Calculated properties

* bixbyite In<sub>2</sub>O<sub>3</sub> [Ia-3, No. 206], Cl incorporated on the O sublattice, charge +1, atom: In with 5 O at 2.07 to 2.20 Å and 1 Cl at 2.49 Å, 2.5 Å from the defect: r2SCAN Bader charge of In (ground state) 1.90 e, change in the Bader charge of In (from the perfect crystal) -0.04 e